Calculated properties

r²SCAN predicts that monoclinic Rb3SiTe3 [C2/m] (remark: without LO-TO splitting) has a highest zone-center phonon of 428 cm-1. PET-OMat-S (machine-learned potential) predicts that hexagonal GaV4C2As [P-6m2] (remark: without LO-TO splitting) has a highest zone-center phonon of 658 cm-1. SevenNet-0 (machine-learned potential) predicts that hexagonal NpF3 [P6_3/mmc] (remark: without LO-TO splitting) has a highest zone-center phonon of 380 cm-1. GFN1-xTB (tight binding) predicts that rhombohedral Al5B2P2As5 [R3m] (remark: without LO-TO splitting) has a highest zone-center phonon of 682 cm-1. PET-MAD-S 1.6 (machine-learned potential) gives monoclinic AgInCa2Te4 [P2/m] (remark: without LO-TO splitting) a highest zone-center phonon of 200 cm-1. MACE-MPA-0 (machine-learned potential) predicts that CaInBr3 [Pnma] (remark: without LO-TO splitting) has a highest zone-center phonon of 222 cm-1. PBEsol gives YRu2Cu3 [P6/mmm] (remark: without LO-TO splitting) a highest zone-center phonon of 305 cm-1. PET-OMat-S (machine-learned potential) predicts that HfIrCuIn [F-43m] (remark: without LO-TO splitting) has a highest zone-center phonon of 157 cm-1. LDA predicts that hexagonal Ti3Te4 [P6_3/m] (remark: without LO-TO splitting) has a highest zone-center phonon of 290 cm-1. Stillinger-Weber (force field) predicts that trigonal Zn4Hg4Se7Te [P3m1] (remark: without LO-TO splitting) has a highest zone-center phonon of 321 cm-1. MACE-MPA-0 (machine-learned potential) predicts that MnPtGa2 [P4/mmm] (remark: not the ground state; without LO-TO splitting) has a highest zone-center phonon of 188 cm-1. PET-OMat-S (machine-learned potential) gives orthorhombic SnMg2K4Si [Amm2] (remark: without LO-TO splitting) a highest zone-center phonon of 351 cm-1. rVV10 gives C6H9BrN2Se2 [C2/c] (remark: without LO-TO splitting) a highest zone-center phonon of 3045 cm-1. MACE-MPA-0 (machine-learned potential) gives orthorhombic Ni2MnZr2 [Immm] (remark: without LO-TO splitting) a highest zone-center phonon of 270 cm-1. PET-OMat-S (machine-learned potential) gives tetragonal NiTiY2Si2 [P-4m2] (remark: without LO-TO splitting) a highest zone-center phonon of 369 cm-1. PET-OMat-S (machine-learned potential) predicts that tetragonal Pd8Pt4ScZr3 [I4/mmm] (remark: without LO-TO splitting) has a highest zone-center phonon of 206 cm-1.